Simulation summary

At the r2SCAN with HSE06 band edges level, Nb on Hf's site in Hf3TiO8 in I-42m (site 4d at 0 0.5 0.25) (remark: further charges may be stable) shows a mean phonon energy Eph for capture of a hole by the 0 charge state of 79 meV.
According to HSE06, a Cr substitutional on Cu in Cu2Ga2SeS3 in C2 has an ε(0/+1) − Ev of 0.85 eV and an Ec − ε(0/+1) of 1.08 eV.
At the r2SCAN+rVV10 with HSE06 band edges level, an Al substitutional on Sn in Ag2CdSnSe2S2 in Fmm2 shows an ε(−1/0) − Ev of 0.05 eV and an Ec − ε(−1/0) of 0.86 eV.
At the r2SCAN+rVV10 with HSE06 band edges level, an O substitutional on Se in clausthalite (PbSe) (under the most favorable growth conditions for the defect) shows a defect formation enthalpy with the Fermi energy at midgap of 0.91 eV.
According to r2SCAN+rVV10, the (100) face of ordered GaSb0.75As0.25 in P-43m (top layer a half layer of Sb, then 2 Ga) has a surface energy γ of 0.9 J/m^2.
According to r2SCAN, the (103) face of Zr3ZnIn2 in P4/mmm (top layer Zr, then ZrZnIn2) has a shift of the outer Zr atoms toward the vacuum, relative to the slab midplane of -0.12 angstrom.
At the r2SCAN with HSE06 band edges level, an O-site vacancy in AgBi3O2(PO4)2 in P1 (Wyckoff position 1a (0.82, 0.35, 0.01)) (remark: further charges may be stable) shows a zero-phonon line for electron capture in charge state +1 of 2.07 eV, a reorganization energy for electron capture by the q = +1 defect of 0.93 eV, a mean phonon energy of the q → q − 1 electron-capture transition with q = +1 of 40 meV, a lower limit of the Huang-Rhys parameter for electron capture at q = +1 of 23.4, a classical barrier for nonradiative electron capture in the +1 charge state of 0.34 eV and a luminescence peak if a centre of charge +1 captures an electron radiatively of 1.13 eV.
At the r2SCAN level, the (110) face of YCu4In in F-43m (top layer a half layer of Cu, then YCu2In) shows a work function of 4.2 eV.